{"compound": "Cr₄InAgSe₈", "space_group": "F4̄3m, #216", "method": "GGA-PBEsol", "remark": "doubtful", "D(E) averaged from about 0.4 eV below to about 0.4 eV above E_F [states/eV per atom]": 0.122, "spin polarization ratio near the Fermi energy [%]": 51.64}
{"compound": "Sb2SeTe2", "space_group": "C2/m", "method": "GGA-PBEsol", "ΔH_f [eV atom⁻¹]": -0.15}
{"compound": "NiPtRu₂", "space_group": "P4mm, #99", "method": "r2SCAN meta-GGA", "D(E) averaged from about 0.2 eV below to about 0.2 eV above E_F [states/eV per atom]": 1.204, "avg. Fermi velocity v_F [10⁵ m/s]": 3.850}
{"compound": "c-BP(110)", "system": "6.4-Å-thick slab", "method": "HSE06 hybrid DFT", "E_vac − E_VBM [eV]": 6.26}